DFT results

3C-SiC in F4̄3m, No. 216, substitutional Te on the C site, charge state +1, 1 unpaired electron, free-carrier scattering neglected by PBEsol (partly with r2SCAN force constants) + T-matrix and Boltzmann transport (remark: the same calculation in r2SCAN missed its lab check on dopants that give free carriers; the defect's scattering is probably a little low; leaves out scattering by the defect's spin or reorientation; may not be converged in the phonon mesh) → lattice contribution to the thermal conductivity at room temperature with 1 × 10¹⁷ defects per cm³ 477 W/(m K), phonon heat conductivity for 1 × 10¹⁸ defects per cubic centimetre at room temperature 446 W/(m K), kL (300 K, defect conc. 1e19 cm⁻³) 345 W/(m K), κL at room temperature with 1 × 10²⁰ defects/cm³ 165 W/(m K)